First-principles data

revTPSS gives MoGeP (P4/nmm) (remark: doubtful: it includes the strain energy of another functional's geometry) a formation energy of -0.16 eV atom⁻¹.
PET-OMAD-S+D3(BJ) (machine-learned potential) predicts that AlPS4 (P222) (remark: doubtful: it relaxed to a cell whose proportions differ from the given one's by over 8%) has a formation energy of -0.63 eV atom⁻¹.
r2SCAN predicts that NiTaB (Cmcm) has a formation energy of -0.64 eV atom⁻¹.
SCAN predicts that Co3Hf (Pm-3m) has a formation energy of -0.20 eV atom⁻¹.
r2SCAN+SOC gives Zn2CaBaGe2 (P-3m1) a formation energy of -0.61 eV atom⁻¹.
HSE06 gives Mg6Ca3SrBa2 (C2/m) a formation energy of -0.03 eV atom⁻¹.
optB88-vdW predicts that Ru3Ge2 (P-3m1) has a formation energy of 0.11 eV atom⁻¹.
r2SCAN gives CaNiCuSi2 (I-4m2) a formation energy of -0.52 eV atom⁻¹.
r2SCAN+SOC predicts that Au4CaSr3P4 (C2/m) has a formation energy of -1.05 eV atom⁻¹.
WC gives TaScB4 (P6/mmm) (remark: doubtful: it includes the strain energy of another functional's geometry) a formation energy of -0.98 eV atom⁻¹.
BEEF-vdW gives V2Zr2C3Si (Imm2) (remark: doubtful: it includes the strain energy of another functional's geometry) a formation energy of -0.22 eV atom⁻¹.
BLYP gives MgZrPbO5 (P-1) (remark: doubtful: it includes the strain energy of another functional's geometry) a formation energy of -2.34 eV atom⁻¹.
MACE-MPA-0 (machine-learned potential) predicts that TaLaCa2O6 (C2/m) has a formation energy of -3.26 eV atom⁻¹.
r2SCAN gives CuAuY (I4mm) a formation energy of -0.55 eV atom⁻¹.
r2SCAN predicts that InAl3P2As2 (Pmm2) has a formation energy of -0.59 eV atom⁻¹.
r2SCAN predicts that Zn2SeTe (P3m1) has a formation energy of -0.67 eV atom⁻¹.
r2SCAN predicts that LaNaSSe (R3m) has a formation energy of -2.09 eV atom⁻¹.
HSE06 gives CaH4O2Br2 (C2/m) a formation energy of -1.49 eV atom⁻¹.
MS2 predicts that Ir2CaAs2 (I4/mmm) (remark: doubtful: it includes the strain energy of another functional's geometry) has a formation energy of -0.52 eV atom⁻¹.
r2SCAN predicts that Ga5AlPSb5 (P3m1) has a formation energy of -0.23 eV atom⁻¹.
PBEsol+D3(BJ) predicts that SbTe2 (C2/m) (remark: doubtful: it includes the strain energy of another functional's geometry) has a formation energy of 0.00 eV atom⁻¹.
r2SCAN gives RbKS5 (Cm) a formation energy of -0.73 eV atom⁻¹.
optB86b-vdW gives ZnHg3Te4 (R3m) (remark: doubtful: it includes the strain energy of another functional's geometry) a formation energy of -0.14 eV atom⁻¹.
SevenNet-0 (machine-learned potential) gives CsKTa2O6 (Fm-3m) a formation energy of -2.55 eV atom⁻¹.